First-principles data

formula; case; theory; remark; average length of the stretching bonds [Å]
alpha-cristobalite SiO2 (101) surface carrying 4.9 × 10¹⁴ single silanols/cm²; "band of the Hf-Cl stretch of Cl bonded to Hf (the higher in wavenumber of 2 such; one mode per cell) at the reacting site after the step Ge-O-H* + HfCl4 → Ge-O-HfCl3* + HCl (earlier: GeCl4 binds at O-H and loses Cl as HCl, then H2O replaces the grafted group's Cl with OH, releasing HCl (three times)), supercell cross-section 1.6 nm²"; PBEsol; the product may have lower forms; 2.300